- Al2 In1 Na1 Te4 [I422, No. 97]: r2SCAN+rVV10 volume 29.4 Å³/atom